Simulation summary

solid Ga2(C2H7N2)2H4 (C2H7N2 has SMILES CN(C)[NH-]), molecular crystal, space group Cc, 2 formula units per primitive cell by rev-vdW-DF2 → mean distance between bonded gallium and nitrogen atoms 2.028 angstrom, shortest intermolecular d(N···H) 2.12 angstrom, shortest intermolecular d(C···H) 2.74 angstrom, shortest nonbonded H...H distance between molecules 2.21 angstrom, shortest nonbonded Ga...Ga distance between molecules 4.07 angstrom